Relaxed structures from a DFT study of Cd on Al's site at the Sb core of the 30° Shockley partial in AlSb (F-43m)

They can include metastable forms and reference structures, such as a clean host or a free molecule. Learned potentials proposed many of the starting structures, and made any amorphous part.

The defect in the dipole's cell (Al287CdSb288, charge +1), relaxed in r2SCAN:
576
Lattice="23.3494 -21.4254 1.0394 22.1577 21.4254 -0.9375 0 0 17.4789" pbc="T T T"
Sb 13.609 10.26 -0.406
Al 16.151 11.134 -0.268
Al 31.294 11.141 -0.329
Sb 18.725 6.683 -0.216
Sb 26.307 6.67 -0.181
Al 21.252 7.561 -0.181
Al 28.823 7.555 -0.238
Sb 21.225 10.239 -0.197
Sb 28.789 10.226 -0.244
Al 23.75 11.122 -0.192
Sb 16.181 13.818 -0.239
Sb 23.752 13.8 -0.153
Al 18.719 14.698 -0.165
Al 26.271 14.69 -0.186
Al 18.783 4.005 -0.142
Al 26.382 3.997 -0.118
Sb 18.791 17.378 -0.068
Sb 26.3 17.366 -0.102
Al 16.57 0.436 0.022
Al 23.999 0.433 0.043
Al 21.329 18.283 -0.045
Sb 14.148 -0.513 0.079
Al 14.148 -3.16 0.29
Al 29.271 -3.117 0.255
Sb 31.91 -7.556 0.42
Sb 34.463 -3.909 0.416
Al 11.686 -6.856 0.504
Al 34.442 -6.614 0.522
Sb 11.713 -4.23 0.512
Sb 9.136 -7.631 0.642
Al 6.647 -3.144 0.77
Al 37.021 -3.07 0.907
Sb 6.679 -0.451 0.913
Al 4.238 0.49 1.035
Sb 44.898 -0.46 1.166
Al 42.399 0.448 1.238
Sb 4.607 3.145 1.314
Sb 37.196 -0.411 1.381
Al 7.183 4.006 1.391
Sb 7.239 6.69 1.492
Al 37.579 4.079 1.619
Sb 37.624 6.74 1.664
Al 9.79 7.555 1.697
Sb 12.407 3.191 1.776
Sb 35.075 3.252 1.814
Al 32.587 7.62 1.809
Sb 32.568 10.279 1.833
Al 12.341 11.173 1.758
Al 14.935 4.027 1.934
Sb 14.92 6.707 1.86
Sb 30.094 6.678 1.94
Sb 17.431 10.26 1.93
Al 27.525 11.109 1.949
Sb 10.422 -0.672 2.016
Al 30.159 4.003 2.007
Sb 22.519 6.67 2.013
Al 17.449 7.581 1.955
Al 25.04 7.553 2.004
Sb 25.006 10.227 1.991
Al 19.962 11.135 1.986
Sb 19.978 13.814 2.025
Sb 27.512 13.779 1.982
Al 22.505 14.7 2.041
Sb 32.743 -0.455 2.119
Sb 20.065 3.112 2.066
Sb 27.652 3.108 2.071
Al 22.588 3.995 2.08
Sb 22.561 17.379 2.136
Al 25.086 18.284 2.108
Sb 25.305 -0.458 2.221
Al 20.221 0.44 2.245
Al 27.815 0.435 2.182
Sb 17.712 -0.446 2.296
Cd 12.918 0.514 2.336
Sb 20.401 -18.297 2.397
Al 22.921 -17.388 2.354
Sb 22.996 -14.713 2.445
Sb 22.929 -4.012 2.378
Al 17.868 -3.118 2.409
Al 25.451 -3.129 2.382
Al 17.976 -13.806 2.511
Al 25.525 -13.822 2.452
Sb 17.982 -11.136 2.54
Sb 25.55 -11.144 2.485
Al 28.083 -10.259 2.53
Al 20.498 -10.247 2.488
Sb 20.473 -7.573 2.471
Sb 28.074 -7.58 2.501
Al 22.993 -6.687 2.452
Sb 15.367 -4.024 2.508
Sb 30.565 -4.01 2.481
Al 33.09 -3.078 2.533
Al 15.42 -6.696 2.556
Al 30.606 -6.687 2.581
Al 10.376 -3.265 2.611
Al 35.053 0.715 2.63
Sb 33.162 -11.172 2.686
Al 12.937 -10.285 2.68
Sb 12.921 -7.624 2.714
Sb 35.713 -7.553 2.738
Al 7.865 -6.764 2.84
Sb 7.872 -4.108 2.905
Al 38.261 -6.703 2.975
Al 8.159 0.428 2.984
Sb 38.323 -4.02 3.07
Al 40.883 -3.145 3.162
Sb 3.079 -0.458 3.233
Al 0.588 0.46 3.302
Sb 41.15 -0.475 3.404
Al 38.651 0.399 3.52
Sb 8.5 3.066 3.554
Sb 38.804 3.099 3.757
Al 11.075 3.931 3.914
Sb 11.061 6.636 3.922
Al 36.368 7.61 3.868
Al 33.871 4.177 4.008
Sb 33.83 6.815 4.001
Al 13.602 7.553 4.021
Sb 13.608 10.252 3.968
Al 31.308 11.139 4.038
Al 28.83 7.567 4.128
Sb 28.795 10.238 4.124
Al 16.146 11.136 4.104
Sb 16.17 13.823 4.136
Sb 16.232 3.102 4.16
Sb 31.427 3.105 4.179
Al 18.765 3.991 4.228
Al 26.383 3.997 4.249
Sb 18.716 6.672 4.154
Sb 26.315 6.672 4.186
Al 21.245 7.556 4.191
Sb 21.225 10.236 4.173
Al 23.75 11.124 4.179
Sb 23.762 13.803 4.215
Al 18.709 14.699 4.211
Al 26.285 14.696 4.184
Al 31.523 0.409 4.33
Sb 23.871 3.109 4.273
Sb 18.771 17.379 4.315
Sb 26.338 17.377 4.266
Al 21.307 18.281 4.331
Sb 21.535 -0.453 4.416
Sb 29.022 -0.46 4.412
Al 24.038 0.437 4.395
Sb 24.165 -18.288 4.536
Al 26.704 -17.384 4.546
Al 16.405 0.432 4.478
Al 19.146 -17.398 4.596
Sb 26.784 -14.707 4.64
Al 21.736 -13.821 4.636
Sb 24.261 -7.578 4.645
Sb 19.148 -4.018 4.588
Sb 26.732 -4.021 4.589
Al 21.658 -3.125 4.555
Al 29.257 -3.123 4.631
Sb 19.218 -14.72 4.68
Al 29.326 -13.824 4.706
Sb 21.754 -11.143 4.671
Sb 29.361 -11.139 4.728
Al 16.723 -10.255 4.734
Al 24.279 -10.254 4.666
Sb 16.698 -7.587 4.723
Al 19.21 -6.69 4.658
Al 26.79 -6.696 4.672
Al 14.116 -3.159 4.718
Sb 13.929 -0.525 4.687
Sb 14.216 -11.16 4.833
Al 31.9 -10.247 4.847
Sb 31.915 -7.552 4.789
Sb 34.482 -3.907 4.78
Al 11.625 -6.687 4.88
Al 34.45 -6.613 4.889
Sb 11.588 -3.995 4.881
Sb 9.13 -7.62 5.01
Al 6.708 -3.158 5.133
Sb 6.967 -0.475 5.237
Al 35.113 0.715 5.245
Al 37.063 -3.102 5.258
Al 4.446 0.456 5.376
Sb 44.819 -0.461 5.562
Al 42.321 0.45 5.645
Sb 37.429 -0.477 5.729
Sb 4.639 3.129 5.674
Al 7.203 4 5.728
Sb 7.248 6.685 5.85
Al 37.605 4.081 5.957
Sb 37.632 6.741 6.033
Sb 35.116 3.231 6.14
Al 9.79 7.564 6.066
Al 12.341 11.175 6.128
Sb 12.394 3.032 6.196
Sb 14.891 6.659 6.234
Al 32.58 7.627 6.212
Sb 32.566 10.284 6.216
Al 14.934 3.969 6.318
Al 30.149 4.008 6.344
Sb 30.087 6.683 6.308
Al 17.428 7.553 6.323
Sb 17.421 10.236 6.297
Al 27.529 11.111 6.32
Sb 20.075 3.114 6.429
Sb 27.644 3.108 6.44
Al 22.595 3.998 6.447
Sb 22.525 6.673 6.381
Al 25.045 7.555 6.37
Sb 25.009 10.229 6.36
Al 19.954 11.121 6.354
Sb 19.977 13.802 6.39
Sb 27.516 13.782 6.358
Al 22.505 14.696 6.406
Sb 32.96 -0.395 6.474
Sb 22.566 17.375 6.495
Al 25.09 18.286 6.465
Sb 17.789 -0.458 6.611
Sb 25.272 -0.461 6.61
Al 20.278 0.444 6.588
Al 27.771 0.435 6.582
Al 22.909 -17.387 6.728
Sb 20.385 -18.297 6.772
Sb 22.99 -14.711 6.816
Al 25.519 -13.813 6.823
Sb 20.471 -7.574 6.846
Al 22.991 -6.689 6.826
Sb 22.927 -4.015 6.754
Sb 30.59 -3.987 6.844
Al 17.884 -3.131 6.769
Al 25.447 -3.131 6.756
Al 12.695 0.419 6.846
Al 17.982 -13.803 6.877
Sb 17.982 -11.134 6.913
Sb 25.551 -11.136 6.854
Al 28.086 -10.251 6.902
Al 20.498 -10.247 6.861
Sb 28.084 -7.57 6.87
Al 15.436 -6.733 6.923
Al 30.618 -6.671 6.949
Sb 15.394 -4.071 6.87
Al 33.122 -3.045 6.89
Al 12.936 -10.292 7.016
Sb 12.925 -7.633 7.007
Sb 33.162 -11.167 7.058
Sb 35.709 -7.551 7.111
Al 7.87 -6.764 7.218
Al 10.383 -3.279 7.188
Sb 7.868 -4.104 7.31
Al 38.254 -6.699 7.358
Sb 38.304 -4.015 7.469
Al 40.862 -3.135 7.546
Sb 3.121 -0.453 7.528
Al 8.011 0.48 7.549
Al 0.625 0.461 7.619
Sb 10.382 -0.663 7.82
Sb 41.055 -0.457 7.826
Sb 8.463 3.112 7.944
Al 38.547 0.472 7.977
Sb 38.785 3.146 8.141
Al 36.364 7.615 8.234
Al 11.062 3.92 8.305
Sb 11.061 6.624 8.281
Sb 13.607 10.248 8.335
Al 33.869 4.056 8.353
Sb 33.855 6.726 8.36
Al 13.6 7.551 8.392
Al 31.295 11.14 8.411
Sb 16.27 3.109 8.536
Sb 31.392 3.133 8.537
Sb 18.723 6.682 8.522
Al 28.824 7.555 8.502
Sb 21.225 10.238 8.543
Sb 28.789 10.227 8.496
Al 16.148 11.127 8.472
Al 23.75 11.122 8.548
Sb 16.179 13.812 8.501
Al 31.608 0.471 8.617
Sb 23.869 3.107 8.646
Al 18.793 4.006 8.596
Al 26.383 3.998 8.621
Sb 26.308 6.671 8.559
Al 21.252 7.561 8.559
Sb 23.753 13.8 8.586
Al 18.717 14.696 8.576
Al 26.273 14.69 8.554
Sb 26.301 17.366 8.638
Sb 29.101 -0.449 8.744
Sb 18.789 17.376 8.672
Al 21.326 18.282 8.696
Sb 21.504 -0.453 8.808
Al 24.011 0.435 8.784
Al 16.579 0.451 8.793
Sb 24.175 -18.288 8.896
Al 26.715 -17.387 8.901
Al 21.652 -3.126 8.929
Sb 14.126 -0.493 8.921
Al 19.144 -17.394 8.973
Sb 26.786 -14.71 9.001
Al 21.735 -13.82 9.009
Sb 21.759 -11.143 9.04
Al 24.283 -10.252 9.036
Sb 24.269 -7.576 9.014
Al 19.201 -6.692 9.032
Al 26.797 -6.69 9.039
Sb 19.14 -4.017 8.965
Sb 26.744 -4.013 8.955
Al 29.272 -3.116 8.993
Sb 19.217 -14.717 9.052
Al 29.33 -13.835 9.068
Sb 29.36 -11.148 9.095
Al 16.714 -10.265 9.111
Sb 16.691 -7.597 9.109
Al 14.149 -3.175 9.053
Sb 14.194 -11.142 9.203
Al 31.897 -10.25 9.219
Sb 31.909 -7.555 9.161
Al 11.689 -6.867 9.243
Sb 11.714 -4.238 9.249
Sb 34.462 -3.91 9.155
Al 34.442 -6.615 9.262
Sb 9.137 -7.631 9.38
Al 6.649 -3.149 9.507
Al 37.02 -3.07 9.647
Sb 6.701 -0.456 9.666
Al 4.252 0.487 9.781
Sb 44.896 -0.461 9.906
Al 42.398 0.449 9.977
Sb 37.195 -0.411 10.12
Sb 4.61 3.144 10.054
Al 7.183 4.01 10.126
Sb 7.238 6.691 10.23
Al 37.578 4.078 10.358
Sb 37.623 6.738 10.404
Al 9.791 7.546 10.435
Al 32.587 7.62 10.548
Al 12.341 11.169 10.497
Sb 12.434 3.071 10.557
Sb 35.074 3.251 10.554
Sb 14.905 6.679 10.602
Sb 32.569 10.279 10.573
Sb 10.437 -0.672 10.745
Al 14.963 3.998 10.686
Al 30.16 4.004 10.746
Sb 30.095 6.679 10.679
Al 17.44 7.564 10.695
Al 25.043 7.557 10.744
Sb 17.425 10.245 10.67
Sb 25.01 10.231 10.73
Al 19.957 11.127 10.725
Al 27.529 11.115 10.688
Sb 27.521 13.787 10.722
Sb 20.073 3.114 10.805
Sb 27.654 3.109 10.81
Al 22.595 3.998 10.82
Sb 22.522 6.673 10.752
Sb 19.975 13.808 10.764
Al 22.503 14.697 10.781
Al 25.085 18.283 10.849
Sb 32.742 -0.454 10.858
Al 27.822 0.437 10.922
Sb 22.56 17.376 10.875
Sb 17.737 -0.45 11.039
Sb 25.315 -0.458 10.96
Al 12.823 0.447 11.016
Al 20.242 0.445 10.988
Sb 20.401 -18.297 11.136
Al 22.921 -17.388 11.093
Sb 22.937 -4.016 11.119
Al 17.881 -3.125 11.15
Al 25.457 -3.129 11.122
Sb 22.994 -14.713 11.184
Al 25.523 -13.821 11.19
Sb 25.548 -11.144 11.223
Al 20.5 -10.251 11.228
Sb 20.479 -7.578 11.211
Sb 28.073 -7.58 11.24
Al 22.998 -6.689 11.192
Sb 30.564 -4.007 11.219
Al 17.977 -13.812 11.251
Sb 17.986 -11.145 11.281
Al 28.081 -10.258 11.268
Al 15.426 -6.711 11.299
Al 30.603 -6.683 11.32
Sb 15.382 -4.037 11.253
Al 33.09 -3.077 11.272
Sb 33.163 -11.179 11.425
Al 12.938 -10.29 11.419
Al 10.406 -3.286 11.364
Al 35.053 0.714 11.37
Sb 12.924 -7.629 11.454
Sb 35.713 -7.556 11.477
Al 7.876 -6.755 11.58
Sb 7.888 -4.091 11.643
Al 38.26 -6.704 11.715
Al 8.161 0.458 11.74
Sb 38.322 -4.022 11.81
Al 40.882 -3.146 11.902
Sb 3.078 -0.459 11.972
Al 0.587 0.46 12.039
Sb 41.149 -0.476 12.142
Al 38.65 0.399 12.259
Sb 8.501 3.085 12.297
Sb 38.803 3.099 12.497
Al 36.368 7.609 12.608
Al 11.083 3.908 12.682
Al 33.871 4.177 12.748
Sb 11.07 6.617 12.65
Sb 33.831 6.815 12.74
Sb 13.607 10.248 12.706
Al 13.604 7.549 12.765
Al 16.145 11.133 12.843
Al 31.31 11.141 12.777
Sb 16.25 3.11 12.915
Sb 31.427 3.105 12.919
Sb 18.718 6.675 12.895
Sb 26.318 6.674 12.925
Al 21.248 7.559 12.93
Al 28.832 7.569 12.868
Sb 21.226 10.237 12.912
Sb 28.797 10.24 12.863
Al 23.752 11.126 12.918
Sb 16.169 13.82 12.875
Al 26.288 14.698 12.923
Sb 23.875 3.11 13.014
Al 18.784 3.997 12.973
Al 26.386 3.999 12.988
Sb 23.765 13.805 12.954
Al 18.708 14.697 12.95
Sb 26.343 17.379 13.004
Al 24.052 0.439 13.133
Al 31.524 0.409 13.07
Sb 18.77 17.377 13.054
Al 21.306 18.28 13.07
Sb 21.554 -0.454 13.151
Sb 29.023 -0.459 13.154
Al 16.404 0.444 13.19
Sb 24.164 -18.288 13.275
Al 19.145 -17.399 13.336
Al 26.704 -17.383 13.285
Sb 19.157 -4.021 13.329
Sb 26.734 -4.021 13.331
Al 21.666 -3.127 13.294
Sb 13.873 -0.467 13.312
Sb 19.219 -14.722 13.422
Sb 26.781 -14.707 13.378
Al 21.736 -13.821 13.377
Al 29.322 -13.822 13.444
Sb 21.755 -11.144 13.412
Al 24.28 -10.255 13.406
Sb 24.263 -7.578 13.387
Al 19.215 -6.694 13.397
Al 26.791 -6.696 13.412
Al 14.102 -3.138 13.425
Al 29.258 -3.122 13.372
Sb 29.359 -11.138 13.465
Al 16.726 -10.264 13.474
Sb 16.706 -7.597 13.462
Sb 31.914 -7.548 13.525
Sb 34.482 -3.905 13.518
Sb 14.217 -11.162 13.573
Al 31.897 -10.242 13.58
Al 11.63 -6.694 13.621
Al 34.449 -6.612 13.626
Sb 11.593 -4.001 13.637
Sb 9.132 -7.618 13.75
Al 6.713 -3.152 13.875
Al 37.062 -3.102 13.997
Sb 6.969 -0.469 13.978
Al 35.112 0.715 13.985
Al 4.445 0.458 14.11
Sb 44.817 -0.462 14.299
Al 42.319 0.45 14.384
Sb 4.637 3.131 14.413
Sb 37.429 -0.477 14.468
Al 7.197 4.006 14.481
Sb 7.247 6.691 14.585
Al 37.605 4.081 14.697
Sb 37.632 6.741 14.774
Al 9.789 7.573 14.786
Sb 35.116 3.232 14.88
Al 12.341 11.179 14.864
Sb 12.39 3.044 14.956
Sb 14.892 6.661 14.978
Sb 30.088 6.683 15.048
Al 32.581 7.628 14.951
Sb 17.421 10.237 15.036
Sb 32.566 10.285 14.956
Al 14.935 3.972 15.071
Al 30.149 4.008 15.084
Sb 22.526 6.674 15.12
Al 17.43 7.554 15.066
Al 25.047 7.556 15.109
Sb 25.01 10.23 15.099
Al 19.955 11.122 15.093
Al 27.529 11.111 15.059
Sb 19.978 13.802 15.128
Sb 27.516 13.781 15.097
Al 22.505 14.696 15.145
Sb 32.96 -0.395 15.216
Sb 20.08 3.116 15.174
Sb 27.644 3.109 15.18
Al 22.599 4 15.188
Sb 22.567 17.375 15.233
Al 25.091 18.287 15.203
Sb 17.79 -0.455 15.32
Al 20.278 0.445 15.307
Al 27.772 0.436 15.324
Sb 25.273 -0.46 15.353
Sb 20.385 -18.297 15.511
Al 22.909 -17.386 15.467
Sb 22.927 -4.015 15.496
Al 17.879 -3.128 15.499
Al 25.447 -3.131 15.496
Sb 22.99 -14.711 15.556
Al 17.982 -13.803 15.619
Al 25.519 -13.813 15.563
Sb 25.551 -11.136 15.594
Al 28.086 -10.251 15.642
Al 20.499 -10.247 15.602
Sb 20.472 -7.574 15.588
Sb 28.084 -7.57 15.61
Al 15.434 -6.723 15.644
Al 22.992 -6.689 15.566
Sb 15.386 -4.057 15.58
Sb 30.59 -3.987 15.585
Al 33.122 -3.044 15.63
Al 12.666 0.417 15.562
Sb 17.983 -11.134 15.656
Al 30.619 -6.67 15.688
Sb 33.162 -11.16 15.785
Al 12.937 -10.291 15.756
Sb 12.926 -7.632 15.75
Sb 35.709 -7.549 15.849
Al 10.377 -3.268 15.939
Al 7.869 -6.763 15.959
Al 38.255 -6.698 16.096
Sb 7.866 -4.105 16.051
Sb 38.305 -4.014 16.207
Al 40.862 -3.135 16.285
Sb 3.115 -0.452 16.26
Al 8.011 0.487 16.289
Al 0.621 0.462 16.354
Sb 10.365 -0.665 16.572
Sb 41.056 -0.457 16.566
Al 38.548 0.472 16.717
Sb 8.464 3.122 16.684
Sb 38.786 3.146 16.881
Al 11.052 3.978 17.048
Sb 11.052 6.669 17.002
Al 36.364 7.617 16.974
Al 33.869 4.057 17.093
Sb 33.855 6.727 17.099
Al 13.601 7.564 17.133
Sb 16.263 3.104 17.283
Sb 31.392 3.133 17.277
Al 31.607 0.471 17.358
Sb 23.867 3.107 17.387
Sb 21.488 -0.45 17.542
Sb 29.1 -0.45 17.486
Sb 24.174 -18.287 17.635
Al 26.713 -17.385 17.642
Al 19.144 -17.393 17.714
Sb 26.788 -14.709 17.74
Al 21.736 -13.819 17.749
Sb 19.13 -4.011 17.702
Sb 26.743 -4.013 17.697
Al 21.644 -3.123 17.665
Sb 19.217 -14.716 17.793
Al 29.332 -13.834 17.81
Sb 21.759 -11.142 17.781
Sb 29.362 -11.147 17.835
Al 16.711 -10.254 17.847
Al 24.283 -10.252 17.777
Sb 16.682 -7.582 17.841
Sb 24.269 -7.575 17.755
Al 19.196 -6.685 17.769
Al 26.797 -6.69 17.78
Sb 14.194 -11.139 17.943
Al 31.899 -10.251 17.954
